When Ag1 Co8 Fe1 [P2/c] (superlattice with 2/2 periodicity) is calculated with MACE-MPA-0 (machine-learned potential), the shear modulus (Hill average) is 74.86 GPa, the Young's modulus (Hill average) is 195.8 GPa, the Poisson's ratio (Hill average) is 0.308, the longitudinal speed of sound in a polycrystal is 5.487 km/s, the transverse speed of sound in a polycrystal is 2.891 km/s and the elastic Debye temperature is 423.0 K.
When InAl2GaAs2Sb2 [P1] is calculated with PET-OMat-S (machine-learned potential), the shear modulus (Hill average) is 29.66 GPa, the Young's modulus (Hill average) is 74.60 GPa, the highest zone-centre vibration of the computed cell is 332.4 cm⁻¹, the Poisson's ratio (Hill average) is 0.258, the Vickers hardness (empirical estimate) is 4.479 GPa and the longitudinal speed of sound in a polycrystal is 4.411 km/s.